Calculated properties

1. Fe2PtNi9 [P4/mmm]: MACE-MPA-0 (machine-learned potential) V/N 11.5 A^3/atom
2. sulfur diiodide (SI2) [P4_2/mnm, tetragonal], fixed SeI2 cell: PBE0 calculated E_gap 2.36 eV
3. HfSnS4 [R-3m, rhombohedral]: PBEsol V/N 21.4 A^3/atom
4. HfZn2Ge [P4/mmm, tetragonal]: PET-OMat-S (machine-learned potential) elastic stiffness constant C44 44.76 GPa, Poisson's ratio ν_H in the Hill approximation 0.296, polycrystalline longitudinal elastic wave velocity v_l 3.992 km s⁻¹, shear sound speed (polycrystalline) 2.150 km s⁻¹, Debye temperature (elastic) 280.3 K
5. ZrO2 [Pca21]: mBJ calculated E_gap 4.76 eV [observed: ZrO2 (phase not stated): band gap 5.8 eV (indirect)]
6. K2CoF5 [C2/m, monoclinic]: PBE+U V/N 15.6 A^3/atom
7. Hf3Ge2 [P63/mmc]: PET-OMAD-S (machine-learned potential) V/N 21.6 A^3/atom
8. ordered Ta0.25Nb0.75S2 [P2/m, monoclinic], ε_biax = +1.5% in the (001) plane: PBEsol unit-cell edge length a 6.305 angstrom, length of lattice vector b 3.343 angstrom, lattice constant c 10.93 angstrom, ρ 5.165 g/cc, mean nearest-neighbour distance 2.427 angstrom, min. Nb–1NN distance 2.427 angstrom
9. Se5S [P1, triclinic], +1% uniaxial strain parallel to [001]: rev-vdW-DF2 V/N 25.1 A^3/atom
10. HfZrS3Se [P3m1, trigonal], ε_biax = +2.4% in the (0001) plane: PBE+D3(BJ) lowest optical phonon frequency at Γ (imaginary shown as negative) 26.79 1/cm
11. WC-type niobium nitride [P-6m2, hexagonal], +3% uniaxial strain parallel to [1-100]: PBEsol electronic density of states near the Fermi level (within about 0.2 eV) 0.120 states/eV per atom, elastic strain energy 14.64 meV atom⁻¹, uniaxial stress (tension positive) 14.91 GPa
12. MgZn4SeTe4 [Imm2], -2.4% uniaxial strain along [001]: PBE conduction-band effective mass 0.10 m_0